{"formula": "ordered In0.4Al0.6P0.8As0.2(11-20) slab", "sg": "R3m, rhombohedral", "case": "t_film = 4.0 Å", "xc": "GGA-PBEsol", "mean distance to the nearest neighbour [Å]": 2.354, "distance between the film's outermost nuclei [Å]": 2.634, "shortest distance between two atoms [Å]": 2.295}
{"formula": "B20 nickel monosilicide", "case": "Bi dopant on a Si site, 25% Bi substitution", "xc": "GGA-PBEsol", "density of states within about 0.4 eV of the Fermi level [states/eV per atom]": 0.458}
{"formula": "TiSi5C6", "sg": "P3m1, trigonal", "case": "neutral H interstitial, simulation box of 48 atoms", "xc": "GGA-PBEsol", "largest shift of a host atom [Å]": 0.146}
{"formula": "Zn3Si2GeN6", "sg": "P31m, trigonal", "case": "Ga dopant on a Si site, substituted fraction x = 1/6", "xc": "r²SCAN", "remark": "doubtful: the moment doesn't fit the electron count, so bands are partly filled on this k-mesh", "net spin moment of the cell [μB]": 0.576, "largest spin moment on one atom [μB]": 0.102}
{"formula": "PtMo3Se8", "sg": "Pmm2", "xc": "vdW-DF", "remark": "doubtful: it includes the strain energy of another functional's geometry", "energy of formation [eV/atom]": -0.34}
{"formula": "ordered MoS1.75Se0.25", "sg": "P3m1, trigonal", "case": "Re dopant on a Mo site (site 3 of 4), substituted fraction x = 1/16", "xc": "PBE+D3(BJ)", "substitution energy [eV]": 1.63}
{"formula": "PbPTe3", "sg": "R-3, rhombohedral", "xc": "HSE06@PBE", "computed smallest direct gap [eV]": 1.499}
{"formula": "Cu2InScO4", "sg": "P-3m1", "xc": "r²SCAN", "volume [Å³/atom]": 13.2}
{"formula": "PdNiGe2", "sg": "Pmn21, orthorhombic", "xc": "GGA-PBE", "remark": "doubtful: it includes the strain energy of another functional's geometry", "energy of formation [eV/atom]": -0.33}
{"formula": "CoAg", "sg": "R-3m", "case": "Mg substituting for Ag, 1 in 16", "xc": "GGA-PBEsol", "lattice constant a [Å]": 2.665, "lattice constant c [Å]": 13.37, "mean distance from the doped site to its 12 nearest neighbours [Å]": 2.678, "change in volume per atom [%]": -0.186}
{"formula": "ordered In0.25Ga0.75Se0.25S0.75", "sg": "P3m1, trigonal", "xc": "PBE+D3(BJ)", "lattice constant a [Å]": 3.704, "lattice constant c [Å]": 15.87}
{"formula": "InGa3Al2N6", "sg": "P3m1", "case": "neutral In-on-Ga antisite (site 2 of 3), 36-atom cell, from the pure elements", "xc": "PBE+D4", "remark": "doubtful: it includes the strain energy of another functional's geometry", "defect formation energy [eV]": 1.64}
{"formula": "hexagonal diamond (carbon)", "case": "(10-10) surface, H-terminated 13.1 Å slab", "xc": "PBE0@PBE", "computed band gap [eV]": 3.33, "expt.": "bulk C (diamond): band gap = 5.5 eV (indirect, CVD diamond, EELS)"}
{"formula": "Mo3Sb7 (trimolybdenum heptaantimonide)", "sg": "Im-3m, cubic", "xc": "GGA-PBE", "remark": "doubtful: the average over energy may be far from the value at the Fermi level itself, and can even change the other way", "density of states within about 0.4 eV of the Fermi level [states/eV per atom]": 0.708}
{"formula": "BeSnAs2", "sg": "R3m", "case": "(11-20) surface, 4.0 Å film", "xc": "GGA-PBE", "mean distance to the nearest neighbour [Å]": 2.319, "distance between the film's outermost nuclei [Å]": 2.505, "shortest distance between two atoms [Å]": 2.206}
{"formula": "B11 TiAg(110) slab", "case": "t_film = 4.1 Å", "xc": "GGA-PBEsol", "density of states within about 0.2 eV of the Fermi level [states/eV per atom]": 1.279}
{"formula": "ordered HfVGe0.5Si0.5", "sg": "P4mm, tetragonal", "xc": "r²SCAN", "density of states within about 0.4 eV of the Fermi level [states/eV per atom]": 0.422}
{"formula": "RbFeS2", "sg": "C2/c, monoclinic", "xc": "r²SCAN", "density of states within about 0.2 eV of the Fermi level [states/eV per atom]": 0.387, "spin polarisation near the Fermi level [%]": 94.95, "largest spin moment on one atom [μB]": 2.497, "expt.": "ordered moment = 1.83 μB (for Fe, moment slightly tilted from chain axis)"}
{"formula": "ScAl3Ga4O12", "sg": "R3, rhombohedral", "xc": "GGA-PBEsol", "energy of formation [eV/atom]": -2.58}
{"formula": "cuprostibite (dicopper antimonide)", "case": "Pb dopant on a Sb site, substituted fraction x = 1/8", "xc": "AM05", "density of states within about 0.4 eV of the Fermi level [states/eV per atom]": 0.300}
{"formula": "BaSrF4", "sg": "R-3m", "case": "(11-20) surface, 6.4 Å film", "xc": "GGA-PBE", "surface energy [J/m2]": 0.46}
{"formula": "In2GaAs3(11-20) slab", "sg": "P3m1, trigonal", "case": "t_film = 4.2 Å", "xc": "SevenNet-l3i5 (machine-learned potential)", "surface energy [J/m2]": 0.37}
{"formula": "Zr3NbC4", "sg": "R-3m, rhombohedral", "xc": "GGA-PBE", "density of states within about 0.2 eV of the Fermi level [states/eV per atom]": 0.271}
{"formula": "MnFe2Ni", "sg": "P4/mmm", "xc": "DFT-LDA", "remark": "doubtful", "bulk modulus [GPa]": 261}